formula & system & method & remark & lower bound on log₁₀(r_Co,ox/r_SiO$_{2}$) for oxidized Co at 250 °C & upper estimate of the log10 relative uptake rate, surface-oxidized Co versus SiO$_{2}$, at 250 °C \\
\hline
wurtzite CoO(0001) with 5.7 bridging OH per nm² (a model of cobalt's native oxide) versus amorphous SiO2 with 4.1 OH per nm² & initial uptake of MoCl5 after the inhibitor acetic acid (100 Pa; a full layer wherever it stays), precursor partial pressure 10 Pa & transition-state theory on HSE06-D3(BJ)//r²SCAN+rVV10 (no better than guessing on published processes) & r2SCAN+rVV10 missed its lab check on sticking probabilities; first steps on ideal surfaces, not a film's selectivity; one patch of a glass that a learned potential made; the limits are for a further step that takes 1 s or no time; the slab has a lower form; this approach missed its lab check on selectivity; uptake on oxidised Co is rough & -5.7 & 9.3 \\